HfN2W (#187) was studied in PBE, where its density of states within about 0.2 eV of the Fermi energy equals 0.174 states/eV per atom and its average vF equals 2.661 10⁵ m/s.
F4GeMoP2 (#38) was studied in PBE+D3(BJ) (remark: doubtful), where its hole effective mass mh* harmonically averaged over directions equals 2.353 m0.